Computed values

compound; case; method; remark; result
amorphous Al2O3 with 7.2 OH per 100 Å² of surface; "reaction C5H15N2OSi* + H* → C5H16N2OSi at a full inhibitor layer of tris(dimethylamino)(methyl)silane (bound by SiMe(NMe2)3 + H* → SiC5H15N2* + C2H7N; 1.8 per nm²), simulation cell cross-section 1.11 nm²"; transition-state theory on r²SCAN+rVV10; "this method missed its lab check on layers' densities and losses; one patch of a glass that a learned potential made; the slab has a lower form"; "log10(r_net / s⁻¹) per site at 150 °C, competing reactions neglected -1.6; log10(r_net / s⁻¹) per site at 250 °C, competing reactions neglected 2.6; log10(r_net / s⁻¹) per site at 350 °C, competing reactions neglected 5.4; log10(r_net / s⁻¹) per site at 450 °C, competing reactions neglected 7.4"
amorphous SiO2 with 4.1 OH per 100 Å² of surface; "reaction Ru(tmm)(CO)3 → Ru(tmm)(CO)2* + CO (Ru(tmm)(CO)3 = tricarbonyl(trimethylenemethane)ruthenium) at a full inhibitor layer of butanoic acid (bound by nPrCOOH + OH* → C4H7O2* + H2O; 3.4 per nm²), less one molecule per cell,, 1.45 nm² periodic slab, gas held at 10 Pa"; transition-state theory on HSE06-D3(BJ)//r²SCAN+rVV10; "not checked against measurements; an unconfirmed saddle; one patch of a glass that a learned potential made; the slab has a lower form; with estimated vibrations"; "log10(r_net / s⁻¹) per site at 150 °C, competing reactions neglected -14.8; log10(r_net / s⁻¹) per site at 250 °C, competing reactions neglected -12.3; log10(r_net / s⁻¹) per site at 350 °C, competing reactions neglected -10.6"
pristine Cu(111); "reaction [I]* + Ru(EtCp)2 → EtCp* + [I]Ru(EtCp) (Ru(EtCp)2 = bis(ethylcyclopentadienyl)ruthenium) at a full inhibitor layer of iodoethane (bound by EtI → C2H5* + I*; 2.7 per nm²), less one molecule per cell,, 1.48 nm² periodic slab, gas held at 10 Pa"; transition-state theory on optB88-vdW//r²SCAN+rVV10; "not checked against measurements; an unconfirmed saddle; with estimated vibrations"; "log10(r_net / s⁻¹) per site at 150 °C, competing reactions neglected -26.0; log10(r_net / s⁻¹) per site at 250 °C, competing reactions neglected -20.4; log10(r_net / s⁻¹) per site at 350 °C, competing reactions neglected -16.7"
amorphous Si3N4 with 4.3 NH2 and 4.3 NH per nm²; "reaction Mo(CO)6 → Mo(CO)5* + CO at a full inhibitor layer of pivalic acid (bound by tBuCOOH + NH2* → C5H9O2* + NH3; 3.4 per nm²), less one molecule per cell,, 1.16 nm² cell, gas at 10 Pa"; transition-state theory on ωB97M-V//r²SCAN+rVV10; "not checked against measurements; its edge-sharing tetrahedra may be unusually reactive; one patch of a glass that a learned potential made; the slab has a lower form; with estimated vibrations"; "log10(r_net / s⁻¹) per site at 150 °C, competing reactions neglected -11.8; log10(r_net / s⁻¹) per site at 250 °C, competing reactions neglected -9.6; log10(r_net / s⁻¹) per site at 350 °C, competing reactions neglected -8.1"
pristine TiN(100); "reaction BuSH → SBu* + H* (by S-H scission, with the H going to the surface's N; BuSH = butanethiol), 1.16 nm² periodic slab, gas held at 10 Pa"; transition-state theory on optB88-vdW//r²SCAN+rVV10; "r2SCAN+rVV10 missed its lab check on sticking probabilities; the product can fall back, so it assumes a further step that takes 1 s; with estimated vibrations"; "log10(r_net / s⁻¹) per site at 150 °C, competing reactions neglected -2.1; log10(r_net / s⁻¹) per site at 250 °C, competing reactions neglected -4.3; log10(r_net / s⁻¹) per site at 350 °C, competing reactions neglected -5.7; log10(r_net / s⁻¹) per site at 450 °C, competing reactions neglected -6.8"
pristine W(110); "reaction Hf(OtBu)4 → Hf(OtBu)3* + OtBu* (Hf(OtBu)4 = tetrakis(tert-butoxo)hafnium) at a full inhibitor layer of 3-hexyne (bound by hexyne → C6H9* + ½ H2; 3.4 per nm²), less one molecule per cell,, 1.48 nm² periodic slab, gas held at 10 Pa"; transition-state theory on r²SCAN+rVV10; "not checked against measurements; the product can fall back, so it assumes a further step that takes 1 s; with estimated vibrations"; "log10(r_net / s⁻¹) per site at 150 °C, competing reactions neglected -27.1; log10(r_net / s⁻¹) per site at 250 °C, competing reactions neglected -26.1; log10(r_net / s⁻¹) per site at 350 °C, competing reactions neglected -25.4"
amorphous HfO2 with 6.7 OH per 100 Å² of surface; "reaction [C5H7O2]* + Hf(OtBu)4 → OtBu* + [C5H7O2]Hf(OtBu)3* (Hf(OtBu)4 = tetrakis(tert-butoxo)hafnium) at a full inhibitor layer of acetylacetone (enol) (bound by Hacac + OH* → C5H7O2* + H2O; 3.3 per nm²), 1.19 nm² periodic slab, gas held at 10 Pa"; transition-state theory on optB88-vdW//r²SCAN+rVV10; "not checked against measurements; a higher saddle may lie on the way; a product has no bond to the surface, and might desorb; an unconfirmed saddle; crowded by its periodic images; one patch of a glass that a learned potential made; with estimated vibrations"; "log10(r_net / s⁻¹) per site at 150 °C, competing reactions neglected -33.7; log10(r_net / s⁻¹) per site at 250 °C, competing reactions neglected -28.8; log10(r_net / s⁻¹) per site at 350 °C, competing reactions neglected -25.5"
pristine Ru(0001); "reaction Ru(dmpd)2 → C14H21Ru* + H* (by C-H scission; Ru(dmpd)2 = bis(2,4-dimethylpentadienyl)ruthenium) at a full inhibitor layer of butanethiol (bound by BuSH → C4H9S* + ½ H2; 5.7 per nm²), 1.57 nm² periodic slab, gas held at 10 Pa"; transition-state theory on optB88-vdW//r²SCAN+rVV10; "not checked against measurements; a surface atom is drawn up, over an unknown barrier; from a constrained structure, not a true saddle; the final products' energy is unknown; with estimated vibrations"; "log10(r_net / s⁻¹) per site at 150 °C, competing reactions neglected -64.3; log10(r_net / s⁻¹) per site at 250 °C, competing reactions neglected -52.6; log10(r_net / s⁻¹) per site at 350 °C, competing reactions neglected -44.5"
pristine Mo(110); reaction Hf(OtBu)4 → Hf(OtBu)3* + OtBu* (Hf(OtBu)4 = tetrakis(tert-butoxo)hafnium), 1.54 nm² periodic slab, gas held at 10 Pa; transition-state theory on r²SCAN+rVV10; this method missed its lab check on sticking probabilities; "log10(r_net / s⁻¹) per site at 150 °C, competing reactions neglected 4.1; log10(r_net / s⁻¹) per site at 250 °C, competing reactions neglected 4.0; log10(r_net / s⁻¹) per site at 350 °C, competing reactions neglected 4.0; log10(r_net / s⁻¹) per site at 450 °C, competing reactions neglected 3.9"